Calculated properties

## RuPdP (F-43m), (110) surface, 3.9 Å film
HSE results
remark: doubtful: it includes the strain energy of another functional's geometry
specific surface energy: 1.67 J/m2

## monoclinic Ti3V2C5(010) surface (C2/m, No. 12), 8.4 Å film
r²SCAN results
specific surface energy: 1.52 J/m2

## cubic MgYHgTl(110) surface (F-43m, No. 216), 15.3 Å film
HSE results
remark: doubtful: it includes the strain energy of another functional's geometry
specific surface energy: 0.78 J/m2

## tetragonal perovskite cesium strontium chloride(100) surface, 11.6 Å film
MS1 results
specific surface energy: 0.24 J/m2

## HfAuN (Pmmn), (100) surface, 9.2 Å film
LDA results
remark: doubtful: it includes the strain energy of another functional's geometry
specific surface energy: 1.89 J/m2

## fluorite-type AuIn2(311) surface, 11.8 Å film
GGA-PBEsol results
specific surface energy: 0.87 J/m2

## tetragonal SmScGe(100) surface (I4/mmm, No. 139), 4.3 Å film
GGA-PBEsol results
specific surface energy: 1.05 J/m2

## tetragonal BaPdSn3(100) surface (I4mm, No. 107), 7.3 Å film
BEEF-vdW results
remark: doubtful: it includes the strain energy of another functional's geometry
specific surface energy: 0.57 J/m2

## V2Ru (P-3m1), (10-10) surface, 10.9 Å film
r²SCAN results
specific surface energy: 3.23 J/m2

## tetragonal TiVGe(100) surface (P4/nmm, No. 129), 10.6 Å film
MACE-MPA-0 (machine-learned potential) results
specific surface energy: 2.17 J/m2

## monoclinic Ba3Sr(100) surface (C2/m, No. 12), 15.3 Å film
vdW-DF results
remark: doubtful: it includes the strain energy of another functional's geometry
specific surface energy: 0.49 J/m2

## BaSrPtSi (R3m), (11-20) surface, 8.5 Å film
r2SCAN+SOC results
remark: doubtful: it includes the strain energy of another functional's geometry
specific surface energy: 0.63 J/m2

## Li2TeS3 (P21/c), (010) surface, 17.0 Å film
MACE-MPA-0 (machine-learned potential) results
specific surface energy: 0.28 J/m2

## tetragonal SrRhAuGa2(110) surface (P4/nmm, No. 129), 4.4 Å film
PET-MAD-S 1.6 (machine-learned potential) results
specific surface energy: 1.07 J/m2

## triclinic CrAu8Ag2(001) surface (P-1, No. 2), 22.7 Å film
GGA-PBEsol results
remark: not the ground state
specific surface energy: 1.28 J/m2

## Sr2UCu2S5 (C2/m), (010) surface, 7.8 Å film
PET-OMat-S+D3(BJ) (machine-learned potential) results
specific surface energy: 1.03 J/m2

## orthorhombic In4HgSe3(110) surface (Pmn21, No. 31), 12.0 Å film
r2SCAN+D4 results
remark: doubtful: it includes the strain energy of another functional's geometry
specific surface energy: 0.40 J/m2

## orthorhombic Au3Sn2(010) surface (Fdd2, No. 43), 3.5 Å film
GGA-PBEsol results
specific surface energy: 0.74 J/m2

## monoclinic Tc2P3(100) surface (C2/m, No. 12), 15.3 Å film
MACE-MPA-0 (machine-learned potential) results
specific surface energy: 1.01 J/m2

## trigonal SrAg2Te2(10-11) surface (P-3m1, No. 164), 14.2 Å film
HISS results
remark: doubtful: it includes the strain energy of another functional's geometry
specific surface energy: 0.22 J/m2

## Ir2Co3Ag (P3m1), (11-20) surface, 8.0 Å film
r²SCAN results
specific surface energy: 2.16 J/m2

## beta-uranium disilicide(11-20) surface (P6/mmm, No. 191), 6.0 Å film
LDA results
remark: doubtful: it includes the strain energy of another functional's geometry
specific surface energy: 1.63 J/m2

## tetragonal CoCu2(001) surface (I4/mmm, No. 139), 16.5 Å film
GGA-PBEsol results
specific surface energy: 1.82 J/m2

## orthorhombic CdHg2Zn2Se5(010) surface (Imm2, No. 44), 4.2 Å film
r2SCAN+D4+SOC results
remark: doubtful: it includes the strain energy of another functional's geometry
specific surface energy: 0.33 J/m2